DFT results

| compound | system | theory | remark | result |
|---|---|---|---|---|
| aqueous-phase complex formation equilibrium [Ir(H2O)6]³⁺ + C3H3N2⁻ ⇄ [Ir(C3H4N2)(OH)(H2O)4]²⁺ + H2O | ligand, in any protonation state: imidazole | r²SCAN-D4/SMD//B3LYP-D4 with no outer waters | the same calculation in ωB97M-V/SMD missed its lab check; the method's mean absolute error on like measurements is 10.1 log units | binding constant expressed as log10 K at 25 °C 36.9 |
| aqueous-phase ligand exchange [Y(C2H3O2)(H2O)6]²⁺ + C2H3O2⁻ → [Y(C2H3O2)2(H2O)5]⁺ + H2O | ligand, in any protonation state: acetate | ωB97M-V/SMD//B3LYP-D4 with 12 explicit outer waters | this method missed its lab check; the method's mean absolute error on like measurements is 2.5 log units | binding constant expressed as log10 K at 25 °C 1.5; Δ_rG° at 25 °C -8.6 kJ/mol |